Crystal	Symmetry	Functional	Result
Cs3BiO3	P213	r2SCAN+rVV10	oxygen 2p occupation number per atom 5.2; occupied O 2p band centre relative to the VBM -1.04 eV
In₄AuLa	No. 63	r²SCAN	indium 5s occupation number per atom 1.2; mean energy of the filled indium 5s states measured from the Fermi level -5.61 eV; indium 5p occupation number per atom 2.0; mean energy of the filled indium 5p states measured from the Fermi level -3.31 eV
Pd₈NbMg₂	No. 12	r²SCAN	niobium 4d occupation number per atom 3.9; mean energy of the filled niobium 4d states measured from the Fermi level -3.13 eV; palladium 4d occupation number per atom 9.4; mean energy of the filled palladium 4d states measured from the Fermi level -2.96 eV
PdHf₂Ge₂	No. 12	r²SCAN	hafnium 5d occupation number per atom 3.1; mean energy of the filled hafnium 5d states measured from the Fermi level -2.55 eV; palladium 4d occupation number per atom 9.2; mean energy of the filled palladium 4d states measured from the Fermi level -4.23 eV; germanium 4s occupation number per atom 1.3; mean energy of the filled germanium 4s states measured from the Fermi level -9.79 eV